Simulation summary

Task: estimate the r2SCAN+rVV10 result for initially bare 4H-SiC(11-20) slab + 0.9 O nm⁻² (surface area of 1.07 nm² per cell) (remark: a rebuilt layer, which a real surface needn't reach; this coverage is unstable against its neighbours, or a lower structure was missed; this method missed its lab check on level shifts).
Answer: valence band maximum of the slab's upper half relative to vacuum -5.51 eV and lowest unoccupied state in the upper half of the slab, referenced to the vacuum level -4.09 eV